Computed values

When 3R-tungsten disulfide in No. 160 (shear strain of +3% between the [11̄00] and [112̄0] directions) is calculated with DD-PBE0, the calculated smallest direct gap is 2.272 eV. In experiments on unstrained WS2 (3R, R3m), the smallest direct gap is 2.06 eV (77 K, A exciton transition energy, exciton binding not added). When YAgOS in No. 166 (using the YAgOSe cell parameters) is calculated with mBJ, the calculated smallest direct gap is 1.933 eV. When BaAgBi in No. 194 is calculated with HISS, the calculated smallest direct gap is 0.273 eV. We ran optB88-vdW on Na₃LuBr₆ in No. 146 (using the Na₃LuCl₆ cell parameters) and found that its calculated smallest direct gap is 4.770 eV. When Rb₃TlCl₄ in No. 139 ((100)-plane biaxial strain: +3%) is calculated with rev-vdW-DF2, the calculated smallest direct gap is 3.760 eV. When Al4N3P in Pm is calculated with HSE, the calculated smallest direct gap is 1.509 eV. When GaAsSSe₃ in No. 1 (using the InAsSSe₃ cell parameters) is calculated with r2SCAN0, the calculated smallest direct gap is 3.382 eV. We ran mTASK on ordered Sn₀.₅Si₀.₅O₂ in No. 65 (at 15 gigapascals) and found that its calculated smallest direct gap is 4.802 eV. When Pb₃CdSTe₃ in No. 160 is calculated with TPSS, the calculated smallest direct gap is 0.783 eV. When Hf2TiS3Se3 in R3 is calculated with HSEsol, the calculated smallest direct gap is 1.510 eV. We ran LAK on Li₂PbBr₄ in No. 12 and found that its calculated smallest direct gap is 3.974 eV. We ran r²SCAN on CsTlPb₂Cl₆ in No. 146 and found that its calculated smallest direct gap is 3.167 eV. We ran r2SCANh on CsNa₂BiBr₆ in No. 146 ((0001)-plane biaxial strain: -1.2%) and found that its calculated smallest direct gap is 4.553 eV. We ran rVV10 on GaBrI₂ in No. 2 (at 4 gigapascals) and found that its calculated smallest direct gap is 1.277 eV. When Sr2STe in R3m is calculated with MGGAC, the calculated smallest direct gap is 2.953 eV. We ran DD-PBE0 on PbTi₂SnO₆ in No. 38 and found that its calculated smallest direct gap is 2.577 eV.